formula  space group  theory  remark  net magnetic moment [μB/atom]  measured
HfTlSe2  No. 156  r2SCAN+rVV10  -  0.0  -
Mo2ScNaO8  No. 15  DFT-r2SCAN  -  0.0  -
IrRh3Sc2  No. 194  DFT-r2SCAN  -  0.0  -
AlGaPSe  No. 164  optB86b-vdW  -  0.0  -
Mg2BaI6  No. 162  r2SCAN+rVV10  -  0.0  -
Ti2ON2  No. 15  DFT-r2SCAN  -  0.0  -
Ru6SrP4  No. 187  DFT-r2SCAN  -  0.0  -
NbPtS2  No. 187  DFT-PBE  -  0.0  -
PdBaP  No. 14  DFT-r2SCAN  -  0.0  -
VAlO4  No. 12  r2SCAN+rVV10  -  0.0  -
BaAsS3  No. 12  r2SCAN+rVV10  -  0.0  -
Y2AsO2  No. 64  DFT-r2SCAN  -  0.0  -
ZnCu4Ir  No. 65  DFT-PBE  -  0.0  -
TlNaCs2F6  No. 225  optB86b-vdW  -  0.0  -
parascandolaite (MgKF3)  -  DFT (LDA)  -  0.0  -
KCu5S3  P4/nbm  DFT-r2SCAN  -  0.0  -
Zn4B6O12S  No. 217  r2SCAN+rVV10  -  0.0  -
ZnMg3O4  No. 139  DFT-r2SCAN  -  0.0  -
CuSe3Br  Pmna  HSE06+D3  -  0.0  -
Mo2LuCN2  No. 194  DFT-r2SCAN  -  0.0  -
Ag2PdSm  No. 123  DFT-r2SCAN  4f moments left out  0.0  -
RbAlO4H4  No. 82  DFT-r2SCAN  -  0.0  -
OsTa2  No. 139  DFT-r2SCAN  -  0.0  -
Na2Si4O9  P1  DFT-r2SCAN  -  0.0  -
Hg3Nb2Ta6C4  No. 164  DFT-r2SCAN  -  0.0  -
Ba2TeF2  No. 164  r2SCAN+rVV10  -  0.0  -
Bi2SrKO6  No. 31  DFT-r2SCAN  -  0.0  -
Ga2IrRh  No. 123  DFT (LDA)  -  0.0  -
Pd2Ta  No. 71  DFT-r2SCAN  -  0.0  -
AgSmSe2  No. 113  r2SCAN+rVV10  4f moments left out  0.0  -
FeNdSi  No. 129  DFT-r2SCAN  4f moments left out  0.0  saturation moment per atom 0.467 μB (PbFCl type)
InNiNd  No. 189  DFT-r2SCAN  4f moments left out  0.0  saturation moment per atom 0.533 μB (Fe2P type, printed per rare-earth atom)